According to DD-PBE0 on HSE06 geometries, substitutional Mo on the Si site in 4H-silicon carbide [P6_3mc] (4H polytype, charge +1, spin 1/2, on the quasi-cubic site of Si, about Cs symmetry, nucleus: C with 4 Si at 1.87 to 1.89 Å, 4.37 Å from the atom with the most spin, mean of 2 alike) has a ¹³C Fermi contact term a of 2.50 MHz, a dipolar ¹³C hyperfine coupling constant T (A∥ = a_iso + 2T) of 0.39 MHz and an atomic spin population (Voronoi partitioning) of 0.002 electrons.

At the PBE0-D4//rev-vdW-DF2 level, solid In2(C8H18As)2(Et)4 (C8H18As has SMILES CC(C)(C)[As-]C(C)(C)C) (molecular crystal, space group P2/c, 2 formula units per primitive cell) (remark: the same calculation in rev-vdW-DF2 missed its lab check on differences between like compounds; melting and decomposition are ignored; this method overstates metal-organics' vapor pressures, on average over tenfold) shows a log10 of the vapor pressure in Pa at 25 °C of -3.2, a log10 of the vapor pressure in Pa at 150 °C of 3.2, a log10 of the vapor pressure in Pa at 200 °C of 4.8, a log10 of the vapor pressure in Pa at 250 °C of 6.1 and a sublimation temperature at 1 Torr vapor pressure of 394 K.